orthorhombic antimony trisulfide; r2SCAN+rVV10; average electron effective mass 0.40 m_0
TaWMo4CuIr (space group Pmm2), +3% (010) biaxial strain, out-of-plane dimension fixed; HISS; E(ε) − E(0) 54.42 meV atom⁻¹; mean in-plane stress σ∥ (positive = tensile) 17.61 GPa
IrCuO3 (space group C2/m); DFT-PBEsol; volume per atom 11.2 A^3/atom
NiZnAs (space group F-43m); mBEEF; enthalpy of formation -0.29 eV atom⁻¹